Computed values

formula & symmetry & system & functional & remark & result \\
\hline
cubic Y2O3 & Ia-3 & Au on Y's site, on the 24d site with 6 O neighbours at a mean 2.28 Å & r2SCAN with HSE06 band edges & may be too deep & zero-phonon line (ZPL) for hole capture at q = -1 2.96 eV; lattice reorganization energy λ (h⁺ capture, initial q = -1) 1.64 eV; mean phonon energy of the q → q + 1 hole-capture transition with q = -1 36 meV; classical barrier for nonradiative hole capture in charge state -1 0.26 eV; PL band width W(300 K) for hole capture by the -1 state 0.74 eV \\
hexagonal BN & - & point defect $\mathrm{Ni_{B}}$ & r2SCAN+rVV10 with HSE06 band edges & this method missed its lab check on levels & ZPL position for electron capture by a center of charge 0 2.78 eV; Franck–Condon shift for electron capture at charge 0 0.38 eV; average phonon energy ⟨ħω⟩ for electron trapping at a defect of charge 0 123 meV; configuration-coordinate crossing-point barrier for electron capture by the 0 charge state 3.83 eV; emission FWHM at 300 K for electron capture in charge state 0 0.51 eV \\
YAG (Y3Al5O12) & Ia-3d & Ti on Y's site & r2SCAN with HSE06 band edges & this method missed its lab check on levels & zero-phonon line (ZPL) for hole capture at q = 0 3.30 eV; lattice reorganization energy λ (h⁺ capture, initial q = 0) 0.92 eV; mean phonon energy of the q → q + 1 hole-capture transition with q = 0 67 meV; lower limit on the Huang–Rhys factor for hole capture by a center of charge 0 13.7; classical barrier for nonradiative hole capture in charge state 0 1.55 eV; PL band width W(300 K) for hole capture by the 0 state 0.63 eV \\
zinc-blende Ge$_{0.5}$Si$_{0.5}$ & - & point defect $\mathrm{Mn_{Ge}}$ & DD-RSH-CAM & this method missed its lab check on levels & ZPL position for electron capture by a center of charge 0 0.57 eV \\
cubic diamond (C) & - & point defect $\mathrm{Ru_{i}}$ & HSE06 & a lower state may be missing; not converged with the cell's size; this method missed its lab check on levels & ZPL position for electron capture by a center of charge +1 2.97 eV; Franck–Condon shift for electron capture at charge +1 0.13 eV; average phonon energy ⟨ħω⟩ for electron trapping at a defect of charge +1 104 meV; lower limit of the Huang-Rhys parameter for electron capture at q = +1 1.2; configuration-coordinate crossing-point barrier for electron capture by the +1 charge state 16.04 eV; emission maximum assuming radiative electron capture by a center of charge +1 2.84 eV \\
ZnInGaO$_{4}$ (zinc indium gallium oxide) & R3m, no. 160 & point defect $\mathrm{Cr_{Ga}}$ & HSE06 & this method missed its lab check on levels & zero-phonon line (ZPL) for hole capture at q = 0 1.59 eV; lattice reorganization energy λ (h⁺ capture, initial q = 0) 1.21 eV; mean phonon energy of the q → q + 1 hole-capture transition with q = 0 71 meV; lower limit on the Huang–Rhys factor for hole capture by a center of charge 0 17.0; classical barrier for nonradiative hole capture in charge state 0 0.03 eV \\
wurtzite GaN & - & point defect $\mathrm{Nb_{Ga}}$ & r2SCAN with HSE06 band edges & - & zero-phonon line (ZPL) for hole capture at q = +1 2.47 eV; lattice reorganization energy λ (h⁺ capture, initial q = +1) 0.63 eV; mean phonon energy of the q → q + 1 hole-capture transition with q = +1 83 meV; lower limit on the Huang–Rhys factor for hole capture by a center of charge +1 7.7; classical barrier for nonradiative hole capture in charge state +1 1.32 eV; PL band width W(300 K) for hole capture by the +1 state 0.56 eV \\
β-SiC & - & point defect $\mathrm{Ca_{Si}}$ & r2SCAN with HSE06 band edges & - & ZPL position for electron capture by a center of charge +1 1.28 eV; Franck–Condon shift for electron capture at charge +1 0.42 eV; average phonon energy ⟨ħω⟩ for electron trapping at a defect of charge +1 51 meV; lower limit of the Huang-Rhys parameter for electron capture at q = +1 8.1; configuration-coordinate crossing-point barrier for electron capture by the +1 charge state 0.45 eV; emission FWHM at 300 K for electron capture in charge state +1 0.40 eV \\
wurtzite AlN & - & point defect $\mathrm{P_{N}}$ & HSE06 & - & ZPL position for electron capture by a center of charge +1 4.66 eV; Franck–Condon shift for electron capture at charge +1 0.73 eV; average phonon energy ⟨ħω⟩ for electron trapping at a defect of charge +1 73 meV; lower limit of the Huang-Rhys parameter for electron capture at q = +1 10.1; configuration-coordinate crossing-point barrier for electron capture by the +1 charge state 5.27 eV; emission maximum assuming radiative electron capture by a center of charge +1 3.93 eV \\
2H-WSe$_{2}$ & - & point defect $\mathrm{F_{Se}}$ & DD-RSH-CAM & this method missed its lab check on levels & ZPL position for electron capture by a center of charge +1 0.79 eV \\
rhombohedral MoS$_{2}$ & - & point defect $\mathrm{Al_{Mo}}$ & r2SCAN+rVV10 with HSE06 band edges & the carriers may be the host's own; this method missed its lab check on levels & ZPL position for electron capture by a center of charge 0 1.05 eV; Franck–Condon shift for electron capture at charge 0 0.07 eV; emission FWHM at 300 K for electron capture in charge state 0 0.14 eV \\
Al$_{7}$BN$_{8}$ & Cm, no. 8 & point defect $\mathrm{W_{Al}}$, chemically ordered alloy, 4b site, 4 N neighbors, mean bond length 1.90 Å & DD-RSH-CAM & - & zero-phonon line (ZPL) for hole capture at q = +1 3.19 eV; lattice reorganization energy λ (h⁺ capture, initial q = +1) 1.26 eV; mean phonon energy of the q → q + 1 hole-capture transition with q = +1 72 meV; lower limit on the Huang–Rhys factor for hole capture by a center of charge +1 17.5; classical barrier for nonradiative hole capture in charge state +1 0.74 eV; E$_{em}$ (radiative h⁺ capture, initial charge +1) 1.93 eV \\
ordered In$_{0.75}$Al$_{0.25}$As & P$\bar{4}$3m, no. 215 & point defect $\mathrm{Ta_{i}}$, atomically ordered alloy & r2SCAN+rVV10 with HSE06 band edges & a lower state may be missing; a charge may not be stable & zero-phonon line (ZPL) for hole capture at q = +2 0.58 eV; lattice reorganization energy λ (h⁺ capture, initial q = +2) 0.32 eV; mean phonon energy of the q → q + 1 hole-capture transition with q = +2 17 meV; classical barrier for nonradiative hole capture in charge state +2 0.05 eV \\
2H-WS$_{2}$ & - & point defect $\mathrm{Zn_{i}}$ & r2SCAN+rVV10 with HSE06 band edges & a lower state may be missing & zero-phonon line (ZPL) for hole capture at q = 0 0.87 eV; lattice reorganization energy λ (h⁺ capture, initial q = 0) 0.03 eV; PL band width W(300 K) for hole capture by the 0 state 0.09 eV \\
β-Si3N4 & P63/m & Mg on Si's site & r2SCAN with HSE06 band edges & - & ZPL position for electron capture by a center of charge -1 4.15 eV; Franck–Condon shift for electron capture at charge -1 0.78 eV; average phonon energy ⟨ħω⟩ for electron trapping at a defect of charge -1 93 meV; lower limit of the Huang-Rhys parameter for electron capture at q = -1 8.3; configuration-coordinate crossing-point barrier for electron capture by the -1 charge state 3.64 eV; emission FWHM at 300 K for electron capture in charge state -1 0.65 eV \\
HfO2 & P42/nmc & interstitial Ni & DD-RSH-CAM & a lower state may be missing; this method missed its lab check on levels & zero-phonon line (ZPL) for hole capture at q = +1 5.26 eV; lattice reorganization energy λ (h⁺ capture, initial q = +1) 1.59 eV; mean phonon energy of the q → q + 1 hole-capture transition with q = +1 54 meV; lower limit on the Huang–Rhys factor for hole capture by a center of charge +1 29.4; classical barrier for nonradiative hole capture in charge state +1 2.11 eV; E$_{em}$ (radiative h⁺ capture, initial charge +1) 3.67 eV \\
zinc-blende GaP & F$\bar{4}$3m, no. 216 & point defect $\mathrm{Mo_{i}}$ & HSE06 & a lower state may be missing; this method missed its lab check on levels & ZPL position for electron capture by a center of charge +1 1.25 eV; Franck–Condon shift for electron capture at charge +1 0.16 eV; average phonon energy ⟨ħω⟩ for electron trapping at a defect of charge +1 29 meV; lower limit of the Huang-Rhys parameter for electron capture at q = +1 5.6; configuration-coordinate crossing-point barrier for electron capture by the +1 charge state 1.80 eV; emission maximum assuming radiative electron capture by a center of charge +1 1.09 eV \\
corundum-type Ga$_{2}$O$_{3}$ & - & point defect $\mathrm{La_{Ga}}$ & DD-RSH-CAM & - & ZPL position for electron capture by a center of charge +1 4.27 eV; Franck–Condon shift for electron capture at charge +1 1.63 eV; average phonon energy ⟨ħω⟩ for electron trapping at a defect of charge +1 60 meV; lower limit of the Huang-Rhys parameter for electron capture at q = +1 27.4; configuration-coordinate crossing-point barrier for electron capture by the +1 charge state 1.06 eV; emission maximum assuming radiative electron capture by a center of charge +1 2.64 eV \\
B1 MgO & - & point defect $\mathrm{Co_{Mg}}$ & r2SCAN with HSE06 band edges & this method missed its lab check on levels & zero-phonon line (ZPL) for hole capture at q = -1 4.84 eV; lattice reorganization energy λ (h⁺ capture, initial q = -1) 1.14 eV; mean phonon energy of the q → q + 1 hole-capture transition with q = -1 75 meV; lower limit on the Huang–Rhys factor for hole capture by a center of charge -1 15.2; classical barrier for nonradiative hole capture in charge state -1 2.99 eV; PL band width W(300 K) for hole capture by the -1 state 0.73 eV \\
zinc-blende InP & - & point defect $\mathrm{Sn_{P}}$ & HSE06 & not checked against measurements & ZPL position for electron capture by a center of charge 0 0.83 eV; Franck–Condon shift for electron capture at charge 0 0.29 eV; average phonon energy ⟨ħω⟩ for electron trapping at a defect of charge 0 24 meV; lower limit of the Huang-Rhys parameter for electron capture at q = 0 11.9; configuration-coordinate crossing-point barrier for electron capture by the 0 charge state 0.26 eV; emission maximum assuming radiative electron capture by a center of charge 0 0.54 eV \\
CuAu-ordered Ga$_{0.5}$Al$_{0.5}$As & P$\bar{4}$m2, no. 115 & point defect $\mathrm{P_{Ga}}$, atomically ordered alloy & HSE06 & - & zero-phonon line (ZPL) for hole capture at q = 0 1.07 eV; lattice reorganization energy λ (h⁺ capture, initial q = 0) 1.08 eV; mean phonon energy of the q → q + 1 hole-capture transition with q = 0 8 meV; lower limit on the Huang–Rhys factor for hole capture by a center of charge 0 130.9; classical barrier for nonradiative hole capture in charge state 0 0.00 eV \\
zinc-blende CdS & - & point defect $\mathrm{P_{Cd}}$ & r2SCAN with HSE06 band edges & an unsure finite-size correction & ZPL position for electron capture by a center of charge +3 1.10 eV; Franck–Condon shift for electron capture at charge +3 0.67 eV; average phonon energy ⟨ħω⟩ for electron trapping at a defect of charge +3 21 meV; lower limit of the Huang-Rhys parameter for electron capture at q = +3 32.4; configuration-coordinate crossing-point barrier for electron capture by the +3 charge state 0.07 eV \\
tetragonal ZrO$_{2}$ & - & point defect $\mathrm{Pd_{i}}$ & HSE06 & a lower state may be missing; this method missed its lab check on levels & zero-phonon line (ZPL) for hole capture at q = +1 3.02 eV; lattice reorganization energy λ (h⁺ capture, initial q = +1) 1.47 eV; mean phonon energy of the q → q + 1 hole-capture transition with q = +1 54 meV; lower limit on the Huang–Rhys factor for hole capture by a center of charge +1 27.1; classical barrier for nonradiative hole capture in charge state +1 0.41 eV; E$_{em}$ (radiative h⁺ capture, initial charge +1) 1.55 eV \\
Si$_{2}$ON$_{2}$ & Cmc2$_{1}$, no. 36 & point defect $\mathrm{Sb_{Si}}$ & DD-RSH-CAM & a charge may not be stable; this method missed its lab check on levels & zero-phonon line (ZPL) for hole capture at q = 0 4.32 eV; lattice reorganization energy λ (h⁺ capture, initial q = 0) 1.95 eV; mean phonon energy of the q → q + 1 hole-capture transition with q = 0 65 meV; lower limit on the Huang–Rhys factor for hole capture by a center of charge 0 29.9; classical barrier for nonradiative hole capture in charge state 0 0.72 eV; E$_{em}$ (radiative h⁺ capture, initial charge 0) 2.37 eV \\
2H-MoSe$_{2}$ & P6$_{3}$/mmc, no. 194 & point defect $\mathrm{Sn_{Mo}}$ & HSE06 & - & ZPL position for electron capture by a center of charge 0 0.90 eV; Franck–Condon shift for electron capture at charge 0 0.03 eV; emission maximum assuming radiative electron capture by a center of charge 0 0.87 eV; emission FWHM at 300 K for electron capture in charge state 0 0.09 eV \\
ordered Ga$_{0.125}$Al$_{0.875}$N & Cm, no. 8 & point defect $\mathrm{Y_{Al}}$, ordered-alloy cell, site 2a, N coordination number 4, mean interatomic distance to these N atoms 1.90 Å & r2SCAN with HSE06 band edges + a polaron self-interaction correction & - & ZPL position for electron capture by a center of charge +1 4.82 eV; Franck–Condon shift for electron capture at charge +1 0.64 eV; average phonon energy ⟨ħω⟩ for electron trapping at a defect of charge +1 72 meV; lower limit of the Huang-Rhys parameter for electron capture at q = +1 8.8; configuration-coordinate crossing-point barrier for electron capture by the +1 charge state 6.90 eV; emission FWHM at 300 K for electron capture in charge state +1 0.54 eV \\
alpha-quartz GeO$_{2}$ & - & point defect $\mathrm{Cu_{i}}$ & HSE06 & a lower state may be missing; a less sure level; this method missed its lab check on levels & ZPL position for electron capture by a center of charge +2 3.74 eV; Franck–Condon shift for electron capture at charge +2 1.50 eV; average phonon energy ⟨ħω⟩ for electron trapping at a defect of charge +2 53 meV; lower limit of the Huang-Rhys parameter for electron capture at q = +2 28.2; configuration-coordinate crossing-point barrier for electron capture by the +2 charge state 0.83 eV; emission maximum assuming radiative electron capture by a center of charge +2 2.24 eV \\